Calculated properties

Calculations on a complex of a Ca-for-Ga substitution and a Mn-for-Ga substitution in gallium mononitride (charge +1, spin 1, about Cs symmetry, nucleus: N with 1 Mn at 1.82 Å and 3 Ga at 2.02 to 2.03 Å, 1.82 Å from the atom with the most spin, mean of 2 alike) with r2SCAN on HSE06 geometries yield a ¹⁴N NQCC of 0.94 MHz and a Voronoi spin population of the atom of -0.010 electrons. With LAK on r2SCAN geometries, we obtain for an O atom (bonded to 4 In at 2.16 to 2.45 Å) in amorphous In-Zn-O with In:Zn = 5:1 (quenched sample no. 3, free of defects) (remark: such values missed their lab check; a learned potential made the glass) a nuclear quadrupole coupling constant C_Q of ¹⁷O of 3.01 MHz.